Simulation summary

UCuAs$_2$ in P4/nmm, No. 129, Ni-for-Cu substitution (NiCu), substitution level 1/8
functional: MACE-MPA-0 (machine-learned potential)
substitutional energy: -0.46 eV

Sr$_3$Al$_2$Si$_2$ in C2/m, No. 12, Cd-for-Al substitution (CdAl), substitution level 1/10
functional: SevenNet-0 (machine-learned potential)
substitutional energy: 0.13 eV

SrSn$_2$Te$_3$ in C2/m, No. 12, S-for-Te substitution (STe) (site 1 of 2), substitution level 1/15
functional: DFT (r2SCAN)
remark: doubtful: the cells may differ in a second way, such as a distortion that only some of them made, so their differences needn't come from the stated change
substitutional energy: -0.54 eV

ordered In$_{0.5}$Al$_{0.5}$B$_2$N$_3$ in P3m1, No. 156, Pb-for-Al substitution (PbAl), substitution level 1/4
functional: DFT (PBEsol)
substitutional energy: 8.99 eV